First-principles data

Ag<sub>5</sub>Cu<sub>2</sub> (space group I4/mmm, #139), (110) face, 10.0 Å thick film; PBEsol; calculated band gap 0.00 eV
La2PdIn2 (space group C2/m), (010) surface, 4.0 Å film; TASK; density of electronic states g(E) within roughly 0.2 eV on either side of the Fermi level 0.721 states/eV per atom
Sc<sub>6</sub>MoAs<sub>2</sub> (space group P-62m, #189); PET-OMAD-S (machine-learned potential); formation energy -0.70 eV per atom
CdMgZn4Te6 (space group Cm); SevenNet-l3i5+D3(BJ) (machine-learned potential); average volume per atom 30.2 Å³/atom
BaSrCdAs<sub>2</sub> (space group Cmc2<sub>1</sub>, #36), (010) face, 8.7 Å thick film; PBEsol; EA 2.02 eV
CaAg4Al8Si (space group P4mm), neutral Si-on-Ag antisite (site 2 of 4), 28-atom cell, from the pure elements; LAK (remark: doubtful: it includes the strain energy of another functional's geometry); formation energy -0.14 eV
TaNb2C3 (space group P4/nmm); PBEsol; density of electronic states g(E) within roughly 0.4 eV on either side of the Fermi level 0.338 states/eV per atom; isotropic shear modulus μ (Hill approximation) 221.8 GPa; Young's modulus E in the Hill approximation 542.9 GPa; elastic modulus C<sub>11</sub> 605.3 GPa; elastic modulus C<sub>12</sub> 259.1 GPa; elastic modulus C<sub>13</sub> 120.5 GPa
La<sub>6</sub>Co<sub>2</sub>N (space group C2/m, #12), (010) face, 7.7 Å thick film; r²SCAN (remark: doubtful: it includes the strain energy of another functional's geometry); specific surface energy 0.59 J m-2
NbWMo, (110) film, about 8 Å thick ({10-10} on the underlying hexagonal axes); HSE06; calculated band gap 0.00 eV
Hg<sub>2</sub>Zn<sub>3</sub>Te<sub>5</sub> (space group Cm, #8), (010) face, 6.6 Å thick film; PBEsol; EA 3.81 eV
Cs<sub>2</sub>TlVSe<sub>4</sub> (space group I-42m, #121), (100) face, 8.4 Å thick film; HSE06; specific surface energy 0.14 J m-2
TaRuO<sub>4</sub> (space group I4<sub>1</sub>md, #109); PBEsol (remark: doubtful); average volume per atom 11.0 Å³/atom
CuInS<sub>2</sub> (space group R3m, #160), (11-20) face, 5.8 Å thick film; PBEsol; specific surface energy 0.45 J m-2
Ca<sub>2</sub>MgPd<sub>3</sub>As<sub>4</sub> (space group P-4m2, #115), Pt<sub>Pd</sub> (4-fold site), 1 out of 12; r2SCAN+SOC; density of electronic states g(E) within roughly 0.4 eV on either side of the Fermi level 0.347 states/eV per atom
MnPd2Ga (space group I4/mmm), (100) surface, 4.0 Å film; r²SCAN; specific surface energy 1.40 J m-2
TaPt (space group P4/mmm, #123), (101) face, 13.8 Å thick film; LDA (remark: doubtful: it includes the strain energy of another functional's geometry); specific surface energy 2.58 J m-2